According to r2SCAN meta-GGA, the (11-20) surface of Al4P3Sb (R3m) (9.9 Å film) has an ionization potential of 5.16 eV.

According to DFT (PBE), barium tritelluride(100) (P-421m, #113) (4.0 Å thick) has an ionization potential of 3.47 eV.

At the DFT (PBEsol) level, a thin film exposing the (010) face of SrCaH4 (slab thickness of about 14 Å, indexed in the ordered cell, H atoms nearest the surface replaced with F) shows an ionization potential of 3.80 eV.

At the r2SCAN meta-GGA level, zinc orthosilicate(010) (Pbam, #55) (14.0 Å thick) shows an ionization potential of 5.79 eV.

At the DFT (PBE) level, the (0001) surface of β-Ge3N4 (P63/m) (7.7 Å film) shows an ionization potential of 5.93 eV.

According to r2SCAN meta-GGA, the (110) surface of NaHS (P21/m) (8.7 Å film) has an ionization potential of 5.27 eV.

At the DFT-LDA level, Sc4InN5(010) (Immm, #71) (6.8 Å thick) shows an ionization potential of 4.21 eV.

According to HSE06@PBE, corundum-type gallium sesquioxide(0001) (4.5 Å thick) has an ionization potential of 7.48 eV.